Computed values

SevenNet-0 (machine-learned potential) gives the manganese cobalt phosphide MnCoP₄ in P2/m a formation enthalpy of -0.54 eV/atom.
PBEsol gives C2 Hf2 O2 Sn1 Ti1 in Pm (m/n superlattice, m = 1, n = 1) a near-Fermi-level density of states (DOS, window half-width ≈ 0.4 eV) of 0.260 states/eV per atom.
PBE predicts that In₂MnNi intermetallic in P4/mmm has a D_calc of 8.520 g/cc, an average nearest-neighbour interatomic distance of 2.766 angstrom, a lattice parameter a of 3.095 angstrom, a c lattice constant of 6.983 angstrom and a mean In–neighbor distance (13 nearest neighbors) of 2.927 angstrom.
PBEsol predicts that FeMnPdNi intermetallic in Pmmm has a formation enthalpy of 0.04 eV/atom.
MACE-MPA-0+D3(BJ) (machine-learned potential) gives Al1 As1 Ga1 In2 Sb3 in Pm (m/n superlattice, m = 2, n = 2) a volume of 30.0 Å^3/atom.
LDA gives the tantalum tin antimonide Ta₆SnSb in Pm3̄ (m/n superlattice, m = 1, n = 1) a D_calc of 15.47 g/cc, an average nearest-neighbour interatomic distance of 2.678 angstrom, a lattice parameter a of 5.221 angstrom, a mean Sn–neighbor distance (12 nearest neighbors) of 2.921 angstrom and a mean Sb–neighbor distance (12 nearest neighbors) of 2.916 angstrom.
revPBE predicts that TiNbCu2Al4 in P-4m2 has a formation enthalpy of -0.20 eV/atom.
HSEsol gives a sheet of tungsten sulfide WS₂ an ionisation energy of 6.10 eV.